Calculated properties

At the DFT (r2SCAN) level, Sr2Zn3Ga4Pb (P-4m2, No. 115) (+1.6% uniaxial deformation along [110], cell otherwise fixed) shows a density of states N(E) averaged over approximately EF ± 0.2 eV of 0.327 states/eV per atom, a strain energy of 1.225 meV atom⁻¹ and a σ (uniaxial, tension positive) of 1.407 GPa. According to hybrid DFT (HSE06), CoSb2-type IrN2 (uniaxial strain ε = -1% along [010]) has a length of lattice vector a of 4.824 Å, a b lattice parameter of 4.836 Å, a unit cell dimension c of 4.865 Å, a crystallographic density Dx of 13.55 g cm⁻³, an average nearest-neighbour interatomic distance of 1.613 Å and a minimum distance from Ir to its nearest neighbors of 2.020 Å.